Formula  Symmetry  Method  Remark  ΔEf [eV atom⁻¹]
GaNiMo4S8  F-43m  vdW-DF  doubtful: it includes the strain energy of another functional's geometry  -0.80
ZnAuBa  Cmcm  r²SCAN  -  -0.59
CaSnO3  I4/mcm  HSE  -  -2.28
Na4CdZnSn2  C2/m  LDA  -  -0.14
PtUP2  P4/nmm  PET-OMat-S (machine-learned potential)  -  -0.75
PbSnPd6In4  C2/m  HSE  -  -0.62
Zn6SSe2Te3  Amm2  PET-MAD-S 1.6+D3(BJ) (machine-learned potential)  -  -0.71
CoMgK2H6  P-3m1  HSE  -  -0.23
Sn4Cd4Se7Te  Pmm2  GGA-PBEsol  -  -0.32
AgV5C2  Immm  PET-MAD-S 1.6 (machine-learned potential)  -  -0.28
In2NiAu3Sn3  P3m1  LDA  doubtful: it includes the strain energy of another functional's geometry  -0.11
RuTa5Ge2  P-4m2  HSE  -  -0.37
ZrTeSe  P-3m1  r2SCAN+D3(BJ)  -  -1.31
NiCoTi2Si2  R3m  RPA@r2SCAN  -  -0.26
VTe2  P63mc  SevenNet-l3i5 (machine-learned potential)  doubtful: it includes the strain energy of another functional's geometry  -0.32
Pt2YP2  P4/nmm  SevenNet-l3i5 (machine-learned potential)  -  -0.94